Q: What does r²SCAN give for Sc2InYN4 in R-3m?
A: The hole mass (harmonic mean over directions) is 0.423 m_e.

Q: What does LDA give for ScPt2Pb in Fm-3m?
A: The formation energy is -0.7 eV per atom.

Q: What does LDA (VWN) give for V2Rh3Ir3 in P-6m2?
A: The density of states within about 0.2 eV of the Fermi level is 0.511 states/eV per atom.

Q: What does HSE06 give for KRbAuBr3Cl in Pm?
A: The theoretical band gap is 0.0 eV.

Q: What does r²SCAN+D3(BJ)-ATM+SOC give for CaZnSi in I41md?
A: The volume is 21 Å³ per atom.

Task: estimate the MACE-MPA-0 (machine-learned potential) result for Ti3C in Cmmm.
Answer: formation energy -0.4 eV per atom

Task: estimate the SevenNet-0+D3(BJ) (machine-learned potential) result for BiSbV2O8 in P2.
Answer: shear modulus (Hill average) 16.89 GPa, Young's modulus (Hill average) 40.97 GPa, highest zone-centre vibration of the computed cell 829.9 cm⁻¹, energy of mixing from BiVO4 and SbVO4 in the C2 structure 2.358 meV/atom, Poisson's ratio (Hill average) 0.213 and longitudinal speed of sound in a polycrystal 3.034 km/s

Q: What does LDA give for PbSiGe6 in I-4 ((001) biaxial strain, ε = +3%) (remark: without LO-TO splitting)?
A: The highest zone-center phonon is 347 cm⁻¹.

Task: estimate the AK13 result for Ca6HfSe5S3 in Fmm2.
Answer: mean electronic relative permittivity 4.436 and long-wavelength refractive index (mean over directions) 2.106

Task: estimate the r²SCAN result for Ba6Se3TeS2 in C2/m ((001) biaxial strain, ε = -1%) (remark: without LO-TO splitting).
Answer: highest zone-center phonon 186 cm⁻¹

Task: estimate the HISS+SOC result for YRuIn5 in P4/mmm.
Answer: density of states within about 0.2 eV of the Fermi level 0.291 states/eV per atom

Task: estimate the PBEsol result for ZrNb3C2P2 in P3m1.
Answer: bulk modulus 228 GPa